Calculated properties

When CoRh2Ga8 (C2/m) is calculated with DFT (r2SCAN), the bare plasma frequency ω_pl is 4.42 eV, the √⟨v_F²⟩ is 5.68 ×10⁵ m/s, the interconnect figure of merit ρλ is 15.1 ×10⁻¹⁶ Ω m², the minimum plasma frequency is 3.46 eV, the maximum plasma frequency is 5.47 eV and the resistivity × MFP along the best axis is 10.2 ×10⁻¹⁶ Ω m². We ran DFT (r2SCAN) on SrCu₃Zn₂ (Cmcm, orthorhombic) and found that its real part of the dielectric constant at a wavelength of 633 nm is -16 and its optical dielectric constant (imaginary part, 633 nm) is 14. When C₁₆H₁₄IN₃O₂ (P1, triclinic) is calculated with r2SCAN+rVV10, the hole effective mass along the a axis is 3.0 m0 and the b-axis hole effective mass is 36 m0. When YTaIr₂Al (I4̄m2, tetragonal) is calculated with DFT (r2SCAN), the E_form is -0.9 eV atom⁻¹. We ran DFT (r2SCAN) on Ca₄ScSn₃ (I4/mcm, tetragonal) (remark: metallic, and in good metals electrons carry most of the heat) and found that its B/G ratio is 1.87, its longitudinal wave velocity is 4.18 km s⁻¹, its sound velocity v_T (shear mode) is 2.34 km s⁻¹, its mean sound velocity v_m is 2.60 km s⁻¹, its Debye temperature T_D is 252 K and its κ_L,min is 0.52 W/m-K. When Ca₄SiN₄ (P1̄, triclinic) is calculated with hybrid DFT (HSE06), the theoretical minimum direct energy gap is 2.77 eV and the theoretical band gap including spin-orbit coupling is 2.69 eV. When K₃AcNp₂Se₆ (C2/m, monoclinic) is calculated with r2SCAN+rVV10, the conduction-band density-of-states effective mass is 0.72 m0, the conduction band effective density of states N_c at room temperature is 1.5e+19 per cm³, the separation between the lowest conduction band and the next one of the same spin is 0.14 eV, the opposite-spin CB edge relative to the overall CB minimum is 0.32 eV, the hole mass is 1.9 m0 and the hole density-of-states effective mass is 1.1 m0. We ran DFT (r2SCAN) on Mg5Pd6Au (Immm) and found that its mean ε2 over 800–2500 nm (interband only, no Drude term) is 31. When La₂Pt₃Cu (Fmmm, orthorhombic) is calculated with DFT (r2SCAN), the unscreened Drude plasma frequency ħω_p is 3.26 eV, the lowest principal unscreened plasma frequency is 3.20 eV, the lowest-energy plasmon is 11.76 eV, the solar-weighted absorptance of an optically thick sample is 50 %, the daylight transmittance of a 10 nm film is 20 % and the hyperbolic spectral bandwidth Δ(ħω) is 0.00 eV. We ran DFT (r2SCAN) on Sc3NiAl3Sn2 (P-62m) and found that its Sc 3d PDOS per atom integrated over occupied states is 1.9, its scandium 3d band centre (filled states only, Fermi level at zero) is -2.06 eV, its Ni 3d PDOS per atom integrated over occupied states is 8.9, its nickel 3d band centre (filled states only, Fermi level at zero) is -2.49 eV, its Al 3p PDOS per atom integrated over occupied states is 2.4 and its aluminum 3p band centre (filled states only, Fermi level at zero) is -3.72 eV. When Ca₂YBiO₆ (R3, rhombohedral) is calculated with DFT (r2SCAN), the energy separation between the two highest valence bands is 0.01 eV. When Y₃Au₄Zn₄ (Immm, orthorhombic) is calculated with DFT (r2SCAN), the Y 4d PDOS at E_F (states/eV/Y atom) is 0.88, the Au 5d PDOS at E_F (states/eV/Au atom) is 0.062 and the Zn 3d PDOS at E_F (states/eV/Zn atom) is 0.007. When Ni₂RhAu (P4/mmm, tetragonal) is calculated with DFT (r2SCAN), the bare plasma frequency ω_pl is 5.96 eV, the √⟨v_F²⟩ is 4.83 ×10⁵ m/s, the interconnect figure of merit ρλ is 7.88 ×10⁻¹⁶ Ω m², the minimum plasma frequency is 5.59 eV, the maximum plasma frequency is 6.14 eV and the resistivity × MFP along the best axis is 6.98 ×10⁻¹⁶ Ω m². We ran DFT (r2SCAN) on MgCu₈Zn₂ (Immm, orthorhombic) and found that its ρλ along the worst axis is 10.2 ×10⁻¹⁶ Ω m². When Ba₃LaTe₄ (Cmmm, orthorhombic) is calculated with r2SCAN+rVV10, the real part of the dielectric constant at a wavelength of 633 nm is 4.6 and the optical dielectric constant (imaginary part, 633 nm) is 0.38. We ran DFT (r2SCAN) on Fe₃Pd₁₂Ga (P4/mmm, tetragonal) and found that its ρλ along the worst axis is 20.1 ×10⁻¹⁶ Ω m² and its current spin polarization is 46 %. We ran r2SCAN + spin-orbit coupling on KNa2YCl6 (R3) and found that its SOC-induced valence-band spin splitting is 21 meV, its spin-splitting parameter α of the valence band is 0.10 eV Å and its spin splitting of the conduction band is 22 meV. When YIn₄ (Imma, orthorhombic) is calculated with DFT (r2SCAN), the CIE L* is 89, the a* value is 0.00, the CIE 1976 b* coordinate is 0.00 and the metric chroma C*_ab is 0.00. We ran DFT (r2SCAN) on LaCoPd2Ga4 (R-3m) and found that its mean Bader basin volume V_Bader of La is 23.7 Å3, its mean Bader basin volume V_Bader of Co is 12.5 Å3, its mean Bader basin volume V_Bader of Pd is 20.1 Å3 and its mean Bader basin volume V_Bader of Ga is 15.8 Å3. We ran DFT (r2SCAN) on ScMn₂Ga₄ (I4/mmm, tetragonal) and found that its shortest Ga–Ga bond length is 2.57 angstrom, its shortest Mn–Mn bond length is 2.60 angstrom and its shortest Sc–Ga bond length is 2.76 angstrom. We ran DFT (r2SCAN) on Li₃TaO₄ (C2/m, monoclinic) and found that its ρ_calc is 5.92 g cm⁻³. We ran DFT (r2SCAN) on LaAg₃ (P6₃/mmc, hexagonal) and found that its volume is 23 A^3/atom. When ZrTiZnIn (P4mm, tetragonal) is calculated with DFT (r2SCAN), the mean combined spin moment of each Ti atom and the polarization it induces is 1.23 Bohr magnetons. When RaMnSbF (P4/nmm, tetragonal) is calculated with r2SCAN+rVV10, the Mn 3d PDOS per atom integrated over occupied states is 5.5, the centroid of the occupied Mn 3d PDOS (E_VBM = 0) is -3.11 eV, the Sb 5s PDOS per atom integrated over occupied states is 1.8, the centroid of the occupied Sb 5s PDOS (E_VBM = 0) is -8.95 eV, the Sb 5p PDOS per atom integrated over occupied states is 4.6 and the centroid of the occupied Sb 5p PDOS (E_VBM = 0) is -1.99 eV.